Calculated properties

We ran HSE06 on Ga3InP3Sb (space group Pm) and found that its theoretical band-gap energy is 0.6 eV.
When InMoHf2 (space group P4/mmm) is calculated with SCAN, the average DOS within approximately ±0.2 eV of the Fermi level is 0.505 states/eV per atom and the average vF is 4.473 10⁵ m/s.
When Mo2Ru2CoIrSi6 (space group Fmm2) (+2.4% shear strain between [010] and [001]) is calculated with r2SCAN, the average DOS within approximately ±0.4 eV of the Fermi level is 0.416 states/eV per atom, the strain energy per atom is 0.797 meV atom⁻¹ and the stress in shear is 0.789 GPa.
When PSeCl (space group P3m1) is calculated with PET-OMat-S+D3(BJ) (machine-learned potential), the frequency of the lowest Γ-point optical mode (negative values denote imaginary frequencies) is 100.9 1/cm.
We ran BLYP on Pd2LaMgGe2 (space group P-3m1) and found that its formation energy is -0.7 eV/atom.
We ran LDA on Ag3Ti (space group I4/mmm) and found that its net spin moment is 0.1 μB per atom.
When BaCaIr2Ge6 (space group Amm2) (at 3 GPa) is calculated with r2SCAN, the mean atomic volume is 20 Å3/atom.
We ran LDA on Ag3Cu5 (space group Amm2) and found that its average DOS within approximately ±0.2 eV of the Fermi level is 0.326 states/eV per atom.
When CdPb2S3 (space group Immm) is calculated with PBEsol, the harmonic mean of the directional hole effective masses is 0.239 m_0, the polycrystalline shear modulus in the Voigt-Reuss-Hill approximation is 27.24 GPa, the modulus of elasticity (Hill average) is 71.72 GPa, the VRH Poisson's ratio is 0.316 and the aggregate compressional wave velocity VP is 3.732 km s⁻¹.
We ran r2SCAN on GaB2AlN3As (space group Pm) (remark: doubtful: the cell and its end members may not have kept one structure) and found that its mixing energy relative to Ga3AlN3As and B3AlN3As in the Pm structure is 112.6 meV atom⁻¹.
When Au3RhHf2 (space group P4mm) is calculated with r2SCAN-L, the mean atomic volume is 18 Å3/atom.
We ran HSE06 on Cd3Zn3Se2Te4 (space group P3m1) and found that its theoretical band-gap energy is 0.9 eV.